{"formula": "epsilon-TaN", "sg": "P-62m", "case": "shear strain of +1.5% between the [11-20] and [1-100] directions", "xc": "PET-OMat-S (machine-learned potential)", "strain energy per atom [meV per atom]": 1.396, "tangential stress [GPa]": 2.437}
{"formula": "B1 ZrN", "case": "-3% biaxial strain in (001), no Poisson relaxation", "xc": "CHGNet 0.3.0 (machine-learned potential)", "strain energy per atom [meV per atom]": 34.03, "mean in-plane normal stress in the tension-positive convention [GPa]": -16.59}
{"formula": "A-type La2O3", "case": "[0001] axis strained by -3.6%, remaining dimensions unchanged", "xc": "PET-MAD-S 1.6 (machine-learned potential)", "strain energy per atom [meV per atom]": 8.083, "uniaxial normal stress (compression negative) [GPa]": -4.750}
{"formula": "fluorite-type SrCl2", "sg": "Fm-3m", "case": "uniaxially strained by -1.5% along [111]", "xc": "DFT (PBEsol)", "strain energy per atom [meV per atom]": 0.614, "uniaxial normal stress (compression negative) [GPa]": -0.438}
{"formula": "rock-salt KF", "case": "+2% biaxial strain in (001), no Poisson relaxation", "xc": "PET-OMat-S (machine-learned potential)", "strain energy per atom [meV per atom]": 3.409, "mean in-plane normal stress in the tension-positive convention [GPa]": 1.285}
{"formula": "rock-salt CaTe", "sg": "Fm-3m", "case": "+2% biaxial strain in the (001) plane", "xc": "PBE+D3(BJ)", "strain energy per atom [meV per atom]": 7.721, "mean in-plane normal stress in the tension-positive convention [GPa]": 1.919}
{"formula": "Au2S", "sg": "Pn-3m", "case": "+1% biaxial strain parallel to (001)", "xc": "DFT (PBEsol)", "strain energy per atom [meV per atom]": 0.238, "mean in-plane normal stress in the tension-positive convention [GPa]": 0.178}
{"formula": "α-quartz SiO2", "case": "+2.4% biaxial strain parallel to (0001)", "xc": "PET-OMAD-S (machine-learned potential)", "strain energy per atom [meV per atom]": 3.702, "mean in-plane normal stress in the tension-positive convention [GPa]": 1.821}